When S2 Sc1 Tl1 (R-3m, No. 166) is calculated with PET-OMat-S (machine-learned potential), the shear modulus (Hill average) is 28.68 GPa, the Young's modulus (Hill average) is 72.53 GPa, the elastic constant C11 is 91.22 GPa, the elastic constant C12 is 27.54 GPa, the elastic constant C13 is 31.73 GPa and the elastic constant C33 is 98.26 GPa.

When C2 Hf1 Nb1 (P-6m2, No. 187) is calculated with LDA (remark: doubtful: it includes the strain energy of another functional's geometry), the formation energy is -0.54 eV per atom.

When a two-dimensional crystal of Te2 W1 (2L, θ = 180°, Te-over-hollow registry) is calculated with rev-vdW-DF2 (remark: doubtful), the binding energy of the two layers is 0.276 J/m².

When a two-dimensional crystal of Br2 Fe1 (bilayer, parallel stacking, Br over Br) is calculated with r²SCAN+rVV10, the work function is 5.25 eV.

We ran PBE+D3(BJ) on a sheet of ScBiSe2Te (two layers, parallel, Te over a deeper Se) (remark: doubtful) and found that its electron affinity is 6.16 eV.

We ran MACE-MPA-0+D3(BJ) (machine-learned potential) on a sheet of MoSTe (two layers, turned 180°, S over Mo) and found that its binding energy of the two layers is 0.508 J/m².

When As1 Bi1 Li2 Mg2 (P21/m, No. 11) (SL with (m, n) = (4, 4)) is calculated with r²SCAN+rVV10, the density of states within about 0.4 eV of the Fermi level is 0.107 states/eV per atom.

When a two-dimensional crystal of In1 Te1 (180°-twisted bilayer, Te-on-Te stacking) is calculated with r²SCAN+rVV10, the ionization energy is 5.44 eV.

When Ir is calculated with rSCAN (remark: doubtful), the density of states within about 0.4 eV of the Fermi level is 0.932 states/eV per atom.

We ran PBE+D3(BJ) on a sheet of SnSeTe and found that its density of states within about 0.2 eV of the Fermi level is 0.402 states/eV per atom.

When ZrSnSe2S2 (P2/m) (2 + 2 superlattice) is calculated with r²SCAN+rVV10 (remark: doubtful: it includes the strain energy of another functional's geometry), the formation energy is -1.05 eV per atom.

When Al2 O3 (Cmc21, No. 36) is calculated with HSE, the calculated band gap is 6.00 eV. Measurements on Al2 O3 (phase not stated) find a band gap of 8.85 eV (perpendicular orientation).

When C6 Hf1 Nb2 Ta2 Ti1 (P3m1, No. 156) (SL with (m, n) = (1, 1)) is calculated with r²SCAN, the formation energy is -0.87 eV per atom.

We ran PET-MAD-S 1.6+D3(BJ) (machine-learned potential) on Ge1 S3 Se1 Sn1 (P3m1, No. 156) (SL with (m, n) = (1, 1)) and found that its elastic constant C44 is 9.36 GPa and its highest zone-centre vibration of the computed cell is 382.2 cm⁻¹.

We ran LDA on a sheet of GeBiSbTe4 (two layers, turned 180°, Te over Te) (remark: doubtful) and found that its ionization energy is 5.44 eV.

When Al2 As1 Sb1 (P-4m2, No. 115) (SL with (m, n) = (3, 3)) is calculated with LDA, the bulk modulus is 64 GPa.